Calculated properties

Cd2 S3 Sn2 Te1 (space group P4mm)
functional: DFT (r2SCAN)
volumetric mass density: 5.612 g/cm3
average nearest-neighbor distance: 2.635 Å
a-axis lattice constant: 4.200 Å
lattice parameter c: 11.51 Å
⟨dNN⟩ (Sn site, 6-fold coordination): 3.014 Å

Ag5 Al2 (space group I4/mmm)
functional: DFT (r2SCAN)
volumetric mass density: 8.517 g/cm3
average nearest-neighbor distance: 2.736 Å
shortest Al–neighbor distance in the first coordination shell: 2.712 Å
maximum first-shell Al–neighbour separation r_max: 2.720 Å

Co1 Mo2 Ru3 (space group P-6m2)
functional: DFT (r2SCAN)
volumetric mass density: 11.03 g/cm3
average nearest-neighbor distance: 2.642 Å
a-axis lattice constant: 2.733 Å
lattice parameter c: 12.90 Å
⟨dNN⟩ (Co site, 12-fold coordination): 2.658 Å

Cu4 Ru1 Zn2 (space group R3m)
functional: DFT (r2SCAN)
volumetric mass density: 9.204 g/cm3
average nearest-neighbor distance: 2.555 Å
a-axis lattice constant: 2.617 Å
lattice parameter c: 44.36 Å
⟨dNN⟩ (Ru site, 12-fold coordination): 2.629 Å